First-principles data

Formula	Space group	Case	Functional	Remark	Surface energy per unit area [J/m²]
cubic CuS(111) surface	F-43m, cubic	-	r2SCAN meta-GGA	-	0.6
tetragonal Ag4CaMg8(100) surface	I4/mmm, tetragonal	-	r2SCAN meta-GGA	-	0.8
hexagonal Al3As4Ga(11-20) surface	P63mc, hexagonal	-	r2SCAN meta-GGA	-	0.7
tetragonal AuGaMg(111) surface	P4/nmm, tetragonal	-	r2SCAN meta-GGA	-	0.6
LaNiSi	I41md	(101) surface, no spin	r2SCAN meta-GGA	-	1.3
monoclinic KS2Sb(31-2) surface	C2/c, monoclinic	-	r2SCAN+rVV10	-	0.3
Sb4O4BrF3	Pm	(001) surface	r2SCAN+rVV10	-	0.1
K3La2O4	P-3m1	(01-14) surface	r2SCAN meta-GGA	-	0.3
cubic AlIr4Mg3(310) surface	Im-3m, cubic	-	DFT (PBEsol)	-	2.2
Li6LaSb3	R-3m	(10-14) surface	r2SCAN meta-GGA	-	0.5
hexagonal C3ReW2(21-30) surface	P-62c, hexagonal	-	r2SCAN meta-GGA	-	3.8
trigonal C4Si3Ti(10-10) surface	P3m1, trigonal	-	r2SCAN meta-GGA	may be polar	2.6
DyMgPdAg	F-43m	(111) surface	r2SCAN meta-GGA	-	1.2
Tl2AgInSb2Te2Se4	P-3m1	(0001) surface	r2SCAN meta-GGA	-	0.2
tetragonal As4CdGe2Zn(101) surface	I-4, tetragonal	-	r2SCAN+rVV10	-	0.9
orthorhombic CaO6Ta2(010) surface	Pbcn, orthorhombic	-	r2SCAN meta-GGA	-	1.1